Computed values

Within rev-vdW-DF2, decomposition of adsorbed W(CH$_{3}$)$_{3}$(CH) to adsorbed W(CH$_{3}$)$_{2}$(CH) and adsorbed CH$_{3}$ on the W(110) surface is found to have a W-C distance in the transition state (breaking bond) of 2.98 Å, a magnitude of the transition state's imaginary frequency (rigid slab) of 162 cm-1, a net Bader charge on the adsorbate in the transition state of -1.38 e and a zero-point correction to the forward barrier of -0.02 eV.